Calculations on TaHf [P4/mmm, #123] with TPSS yield an E_f of 0.20 eV per atom.